{"formula": "ZnGa2Te4", "sg": "I-42m, no. 121", "xc": "r2SCAN+rVV10", "formation energy per atom [eV atom⁻¹]": -0.44}